Calculated properties

formula  symmetry  case  theory  Seebeck coefficient (1e+18 cm⁻³ doping, 900 K) [uV/K]  Seebeck coefficient (1e+19 cm⁻³ doping, 900 K) [uV/K]  Seebeck coefficient (1e+20 cm⁻³ doping, 900 K) [uV/K]  Seebeck coefficient (1e+21 cm⁻³ doping, 900 K) [uV/K]
Be₃ZnSe₄  P4̄3m  electron carriers  HSE06 + SOC  -628  -431  -238  -86
SrTeO3  P21/c  holes  HSE06 + SOC  819  620  421  220